DFT results

compound	symmetry	system	functional	remark	surface formation energy [J/m2]
In2SeS	P2/m	(100) surface, 13.9 Å film	GGA-PBEsol	-	0.68
YAgSSe	R-3m	(0001) surface, 10.9 Å film	HISS	doubtful: it includes the strain energy of another functional's geometry	0.33